With HSE06, we obtain for a neutral Ta vacancy in K3TiTa2O9 [P-3m1] (30-atom cell, from the pure elements) (remark: doubtful: it includes the strain energy of another functional's geometry) a formation energy of 19.09 eV.

With PET-OMAD-S+D3(BJ) (machine-learned potential), we obtain for a neutral vacant Ga site (site 1 of 3) in ordered Ga0.5Al0.5As [Pm] (relative to the pure elements, supercell of 48 atoms) a formation energy of 3.18 eV.